[DFT-PBEsol] RbKAu2SeS (Amm2), +1% biaxial strain in the (001) plane, other dimensions held: lowest zone-centre optic mode frequency (negative when imaginary) = 20.41 cm^-1, direction-averaged optical dielectric constant = 4.761, mean long-wavelength refractive index = 2.182
[DFT-PBEsol] Mg3CuAl3Si2 (#189): lowest zone-centre optic mode frequency (negative when imaginary) = 147.8 cm^-1, e-ph resistivity at 300 K (I ∥ ab) = 17.87 μΩ·cm, phonon-limited resistivity along the c axis at 300 K = 13.64 μΩ·cm, electron-phonon interaction constant lambda = 0.387, electron MFP at 300 K = 9.745 nm
[DFT-PBEsol] NiGeSb (#166): lowest zone-centre optic mode frequency (negative when imaginary) = 39.30 cm^-1
[PET-OMat-S+D3(BJ) (machine-learned potential)] HP1-silicon disulfide: lowest zone-centre optic mode frequency (negative when imaginary) = 79.10 cm^-1
[DFT-PBEsol] LuCu4In (#216), +3.6% biaxial strain in (001), no Poisson relaxation: lowest zone-centre optic mode frequency (negative when imaginary) = 97.44 cm^-1
[MACE-MPA-0 (machine-learned potential)] Sc3RhIn2 (#123): lowest zone-centre optic mode frequency (negative when imaginary) = 65.38 cm^-1
[rVV10] AuPS2 (#6): lowest zone-centre optic mode frequency (negative when imaginary) = 91.44 cm^-1
[hybrid DFT (HSE06)] L12 TiIr3 (Pm-3m), +2% biaxial strain in the (111) plane: lowest zone-centre optic mode frequency (negative when imaginary) = 114.4 cm^-1
[DFT-PBEsol] YAgSe2 (#12), +1% biaxial strain in (010), no Poisson relaxation: lowest zone-centre optic mode frequency (negative when imaginary) = 51.66 cm^-1, direction-averaged optical dielectric constant = 8.505, mean long-wavelength refractive index = 2.916
[PET-OMat-S (machine-learned potential)] CrRh5 (Cmmm): lowest zone-centre optic mode frequency (negative when imaginary) = 126.2 cm^-1
[DFT-PBEsol] In5GaP6 (#157): lowest zone-centre optic mode frequency (negative when imaginary) = 52.88 cm^-1
[hybrid DFT (HSE06)] Nb3Cr (#71): lowest zone-centre optic mode frequency (negative when imaginary) = 157.9 cm^-1
[DFT (r2SCAN)] Ti2RhN (#166): lowest zone-centre optic mode frequency (negative when imaginary) = 111.2 cm^-1, e-ph resistivity at 300 K (I ∥ ab) = 30.68 μΩ·cm, phonon-limited resistivity along the c axis at 300 K = 67.20 μΩ·cm, electron-phonon interaction constant lambda = 0.703, electron MFP at 300 K = 2.751 nm
[DFT-PBEsol] Ca2PdCuN2 (#47) (remark: doubtful: it relaxed to a cell whose proportions differ from the given one's by over 8%): lowest zone-centre optic mode frequency (negative when imaginary) = 87.78 cm^-1, electron-phonon interaction constant lambda = 0.073, electron MFP at 300 K = 28.51 nm
[hybrid DFT (HSE06)] Ti2WNi (#225), uniaxially strained by +1.5% along [001], zero transverse strain: lowest zone-centre optic mode frequency (negative when imaginary) = 187.9 cm^-1
[PET-OMAD-S (machine-learned potential)] Au2TeS3 (#9): lowest zone-centre optic mode frequency (negative when imaginary) = 19.38 cm^-1
[hybrid DFT (HSE06)] CaSn2As (#123), lattice fixed to that of CaSn2Sb: lowest zone-centre optic mode frequency (negative when imaginary) = -44.84 cm^-1
[DFT (r2SCAN)] V3Zn6Al2Ga (#12), external pressure of 6 GPa: lowest zone-centre optic mode frequency (negative when imaginary) = 129.8 cm^-1
[hybrid DFT (HSE06)] NiTa7 (#123): lowest zone-centre optic mode frequency (negative when imaginary) = 92.85 cm^-1
[PET-OMat-S (machine-learned potential)] In2Ga3NAs4 (#160), +3% isotropic strain within the (0001) plane: lowest zone-centre optic mode frequency (negative when imaginary) = 34.12 cm^-1
[rVV10] ZrPt2Se3Te3 (#156): lowest zone-centre optic mode frequency (negative when imaginary) = 25.22 cm^-1
[DFT-PBEsol] half-Heusler ZrPdSn, -1% isotropic strain within the (111) plane: lowest zone-centre optic mode frequency (negative when imaginary) = 179.0 cm^-1
[PET-OMat-S (machine-learned potential)] Heusler-type trimanganese silicide: lowest zone-centre optic mode frequency (negative when imaginary) = 224.0 cm^-1
[DFT-PBEsol] B5NAs4 (#44): lowest zone-centre optic mode frequency (negative when imaginary) = -278.4 cm^-1
[DFT-PBEsol] CoPt2Pd (#123): lowest zone-centre optic mode frequency (negative when imaginary) = 86.63 cm^-1
[HSE12+SOC] Ca2Zn2SiGe (#187): lowest zone-centre optic mode frequency (negative when imaginary) = 80.41 cm^-1
[PET-OMat-S (machine-learned potential)] In5PAs2Sb2 (Imm2): lowest zone-centre optic mode frequency (negative when imaginary) = 38.89 cm^-1
[PET-OMAD-S (machine-learned potential)] CaGe (#63), lattice fixed to that of CaSn: lowest zone-centre optic mode frequency (negative when imaginary) = 72.85 cm^-1
[DFT-PBEsol] Ca2Cu3Sn (#166): lowest zone-centre optic mode frequency (negative when imaginary) = 84.48 cm^-1, e-ph resistivity at 300 K (I ∥ ab) = 21.50 μΩ·cm, phonon-limited resistivity along the c axis at 300 K = 14.60 μΩ·cm, electron-phonon interaction constant lambda = 0.354, electron MFP at 300 K = 8.129 nm
[DFT-PBEsol] V4SnN2O (#187): lowest zone-centre optic mode frequency (negative when imaginary) = 80.40 cm^-1
[DFT (r2SCAN)] NbCuZn (#63): lowest zone-centre optic mode frequency (negative when imaginary) = 83.08 cm^-1
[PET-OMAD-S (machine-learned potential)] SiGe9 (I-4m2): lowest zone-centre optic mode frequency (negative when imaginary) = 59.99 cm^-1